First-principles data

According to HSE, HgB2S4 in R-3 has a calculated bandgap energy of 3.64 eV.